{"compound": "amorphous Ga2O3", "system": "Ga atom (neighbours O at 1.89, 1.90, 1.98, 2.02, 2.08 and 2.11 Å; nearest metal Ga at 2.94 Å; 4.27 Å from the defect) at an O vacancy (charge +1; the missing O was bonded to 4 Ga; nearest metals Ga at 1.7 Å, Ga at 2.1 Å, Ga at 2.2 Å, Ga at 2.3 Å and Ga at 3.3 Å)", "method": "r2SCAN", "remark": "not checked against measurements; a learned potential made the glass; this method's Ga and In couplings were 30 to 70% too small in two measured radicals; the isotropic part lacks core polarization; this form is never the stable one in HSE06", "⁶⁹Ga Fermi-contact hyperfine constant [MHz]": 64.8, "principal value of A(⁶⁹Ga) with the smallest magnitude [MHz]": 61.7, "intermediate-magnitude principal value of the ⁶⁹Ga hyperfine tensor [MHz]": 62.1, "⁶⁹Ga hyperfine principal value (largest in magnitude) [MHz]": 70.6}